Bi4Sb2Te9 [C2/m], sheet, 2 layers / PBE+D3(BJ) / mean NN distance: 3.057 angstrom / z_max − z_min of the atomic positions: 17.78 angstrom / average layer-to-layer distance: 10.15 angstrom
Ir₃Pt(0001) surface [P6₃/mmc], 6.7 Å film / rVV10 / work function Φ: 5.78 eV
CsBiF₆ [R3̄] / HSE06@PBE / calculated electronic band gap: 5.07 eV
CdSnMoO6 [P312], (11-20) surface, 8.0 Å film / revTPSS (remark: doubtful: it includes the strain energy of another functional's geometry) / surface energy: 0.90 J/m2
ordered Zr₀.₅Hf₀.₅Cl₃ [P3̄1m] / DFT-LDA / density of states within about 0.4 eV of the Fermi energy: 0.320 states/eV per atom
AlAs, (110) slab, about 10 Å thick, with P for the outermost As / GGA-PBE / CBM depth below vacuum: 4.58 eV
SnGeSb₄Te₈ [C2/m] / rev-vdW-DF2 / unit-cell edge length a: 27.52 angstrom / unit-cell edge length b: 4.329 angstrom / lattice parameter c: 7.519 angstrom / mass density: 6.329 g/cc / mean NN distance: 3.031 angstrom / cell angle beta (conventional cell): 95.40 deg
Hf₂V₂GeSi [P4mm], neutral Hf vacancy (Vac_{Hf}) (13-fold site), 24-atom cell, from the pure elements / GGA-PBEsol / defect formation enthalpy ΔH_f: 4.76 eV
GaAs(110) surface, 8.1 Å film / GGA-PBE / surface energy: 0.56 J/m2 [experiment: surface energy = 0.86 J/m² (zinc-blende, (110) face)]
Mg₂Cd₄ZnHgTe₈ [Imm2], neutral Mg vacancy (V_{Mg}) (site 1 of 2), 32-atom cell, from the pure elements / GGA-PBE (remark: doubtful) / defect formation enthalpy ΔH_f: 3.35 eV
WPSb [Cmc2₁] / GGA-PBEsol / density of states within about 0.2 eV of the Fermi energy: 0.260 states/eV per atom
Ru₂CoNi₃Al₆ [Cmmm] / SevenNet-l3i5 (machine-learned potential) / bulk modulus B_0: 193 GPa
BiSb(001) surface [P2/c], 9.6 Å film / GGA-PBEsol / mean NN distance: 2.925 angstrom / film thickness measured between the outermost atomic centers: 6.252 angstrom / shortest interatomic contact: 2.850 angstrom
CdTe(110) surface, 11.7 Å film / GGA-PBE / mean NN distance: 2.827 angstrom / film thickness measured between the outermost atomic centers: 9.781 angstrom / shortest interatomic contact: 2.804 angstrom
InGaAs2 [P3m1] / GGA-PBE / unit-cell edge length a: 4.210 angstrom / lattice parameter c: 13.91 angstrom
WGeSi(100) surface [I4mm], 4.9 Å film / DFT-LDA / density of states within about 0.2 eV of the Fermi energy: 0.504 states/eV per atom
TaMoS₂Se₂ [P6̄m2] / rev-vdW-DF2 (remark: doubtful) / density of states within about 0.4 eV of the Fermi energy: 0.396 states/eV per atom
Li₂TiGeO₅ [P4/nmm] / GGA-PBEsol / heat of formation: -2.42 eV atom⁻¹
ordered Mg₀.₅Zn₀.₅O [P3m1], N dopant on an O site (N_{O}) (next to 3 Mg and 1 Zn), 1 in 18 / HSE06@PBE / calculated energy gap between occupied and unoccupied states: 1.607 eV / net spin magnetic moment per cell: 1 μ_B / maximum spin magnetic moment on a single atom: 0.210 μ_B
Pd [Fm-3m], (001) surface, 9.8 Å film / r²SCAN / calculated electronic band gap: 0.00 eV [experiment: bulk Pd (Fm-3m): band gap = 0 eV (a metal, no gap)]
SiGe5N8 [Pm], neutral N vacancy (site 1 of 8), 28-atom cell / PBE+D3 / calculated largest energy gap near the Fermi level: 1.259 eV / calculated energy gap between occupied and unoccupied states: 0.000 eV
ordered Sn₀.₆Ge₀.₄ [Cm] / GGA-PBEsol / V/N: 29.8 Å³/atom
Al₄TeSeS₂ [P3m1] / PBE+D3(BJ) / unit-cell edge length a: 3.725 angstrom / lattice parameter c: 16.20 angstrom
ordered Ta₀.₅Nb₀.₅As [Imm2], Ti dopant on a Ta site (Ti_{Ta}), under +0.5% of biaxial strain in the (001) plane ({001} on the underlying tetragonal axes), 20% Ti / GGA-PBEsol / unit-cell edge length a: 3.442 angstrom / unit-cell edge length b: 3.460 angstrom / lattice parameter c: 11.53 angstrom / mean dopant-site bond length (CN = 6): 2.586 angstrom / relative change in volume per atom: -0.145 %
CaIn [I4/mmm], (100) surface, 10.9 Å film / GGA-PBEsol / density of states within about 0.2 eV of the Fermi energy: 0.640 states/eV per atom
BaSnF4 [P4/nmm], sheet, 1 layer / PBE+D3(BJ) / cleavage energy E_cl: 0.27 J/m2
BaPbNb₂O₆ [Fm3̄m] / r²SCAN / density of states within about 0.4 eV of the Fermi energy: 0.290 states/eV per atom
PtNi2 [P2/m], (001) surface, 6.3 Å film / GGA-PBEsol / mean NN distance: 2.495 angstrom / film thickness measured between the outermost atomic centers: 4.091 angstrom / shortest interatomic contact: 2.476 angstrom
LiGaO₂(100) surface [Pna2₁], 8.1 Å film / DFT-LDA / CBM depth below vacuum: 4.06 eV
FeNiSi₂(001) surface [P2₁], 13.4 Å film / GGA-PBE (remark: doubtful) / work function Φ: 4.53 eV
Cu₄OS [P4̄3m] / GGA-PBEsol / directional harmonic mean hole mass ⟨1/m_h*⟩⁻¹: 0.355 mₑ / elastic modulus C44: -0.83 GPa
BiSc₃Se₂Te₃S, 2D form / DFT-LDA (remark: doubtful: it includes the strain energy of another functional's geometry) / mixing enthalpy ΔH_mix with respect to BiSc₃Se₂Te₄ and BiSc₃Se₂S₄ in the same 2D structure: -17.53 meV atom⁻¹